## beta-Ga2O3 (C2/m, monoclinic), Au replacing Ga, on the 4i (0.34, 0, 0.19) site
HSE results
zero-phonon line for electron capture in charge state +1: 2.20 eV
lattice reorganization energy λ (e⁻ capture, initial q = +1): 1.24 eV
⟨ħω⟩ (e⁻ capture, initial q = +1): 63 meV
lower limit of the Huang-Rhys parameter for electron capture at q = +1: 19.5
classical nonradiative multiphonon (NMP) barrier for electron capture in charge state +1: 0.19 eV
luminescence band maximum for radiative capture of an electron by the defect with charge +1: 0.96 eV

## Bi3AsS6 (Cmc21, orthorhombic), (110) facet, top layer S, then Bi, from the bulk band edges
r2SCAN+rVV10 results
electron affinity (EA): 4.10 eV

## MoSeS (P-6m2), neutral Mo vacancy, site 1d at 1/3 2/3 0.5, Mo-rich
r2SCAN+rVV10 results
formation enthalpy: 6.12 eV

## LuNbO4 (P2/c, monoclinic), Lu vacancy
r2SCAN with HSE06 band edges results
remark: further charges may be stable
charge-state transition level (+/2+) referenced to the VBM: 0.87 eV
charge-state transition level (+/2+) under the CBM: 4.10 eV
charge-state transition level (0/+) referenced to the VBM: 1.13 eV
charge-state transition level (0/+) under the CBM: 3.85 eV
charge-state transition level (3−/0) referenced to the VBM: 1.39 eV
charge-state transition level (3−/0) under the CBM: 3.58 eV

## SnSiSe3 (P21/c, monoclinic), Sb replacing Sn, under the most favorable growth conditions for the defect
r2SCAN+rVV10 with HSE06 band edges results
remark: further charges may be stable
E_form at the VBM (q = +1): -0.48 eV
E_form at the VBM (q = 0): 0.90 eV
E_form at the VBM (q = -1): 2.27 eV

## ilmenite-type CuVO3 (R-3), (0001) surface, ending in Cu over 3 O
r²SCAN results
outward relaxation of surface Cu atoms relative to the slab center: -0.51 Å

## La5CuBi3 (P63/mcm), La migration by the vacancy mechanism, path: the easiest that leads in all three directions
r2SCAN+rVV10 on a learned potential's paths results
E_m (3D): 1.64 eV

## α-Ta, Sb as a dilute alloying solute
r²SCAN results
remark: it replaces Ta
E_sol relative to the pure solute element: -0.46 eV
solution energy referenced to the solute chemical potential at saturation: 0.67 eV
volume change: 2.4 Å³ per solute atom
vacancy–solute binding energy at the most strongly binding neighbor site: 0.45 eV

## ScIr3B2 (P6/mmm, hexagonal), (11-21) facet, top layer half a plane of Ir, then ScIr2B2
r²SCAN results
outward relaxation of surface Ir atoms relative to the slab center: -0.60 Å

## sapphire (Al2O3), N replacing O complexed with Ge replacing Al
r²SCAN results
association energy (energy released on pairing) for Ge_{Al}⁺ + N_{O}⁺ ⇌ (Ge_{Al}-N_{O})²⁺: -0.29 eV
association energy (energy released on pairing) for Ge_{Al}⁺ + N_{O}⁰ ⇌ (Ge_{Al}-N_{O})⁺: 0.43 eV
association energy (energy released on pairing) for Ge_{Al}⁺ + N_{O}⁻ ⇌ (Ge_{Al}-N_{O})⁰: 1.40 eV
association energy (energy released on pairing) for Ge_{Al}⁻ + N_{O}⁻ ⇌ (Ge_{Al}-N_{O})²⁻: -0.27 eV

## K6NbAs3O (P213, cubic), neutral O vacancy, O-rich limit
r2SCAN+rVV10 results
formation enthalpy: 5.66 eV

## YIrIn5 (P4/mmm, tetragonal), (100) facet, top layer half a plane of In, then YIrIn2
r²SCAN results
outward relaxation of surface In atoms relative to the slab center: 0.00 Å